First-principles data

crystal  space group  theory  heat of formation [eV per atom]
Sn4(C2O4)(PO4)2  P21/c, #14  r2SCAN  -1.73
BiGeTe3  P-31m  rev-vdW-DF2  -0.14
Ti2FeRu2Rh3B2  Pbam, #55  r2SCAN  -0.62
In4GeSe4  Pa-3, #205  HSE06  -0.55
Sr2RhO4 (strontium rhodium oxide)  I4/mmm, #139  r2SCAN  -2.21
CsHgBr3 (cesium mercury bromide)  C2/c, #15  r2SCAN+rVV10  -1.19
RbCu2I3 (rubidium copper iodide)  Cmcm, #63  r2SCAN+rVV10  -0.69
Fe4Ni5 intermetallic  I4/mmm, #139  r2SCAN  -0.08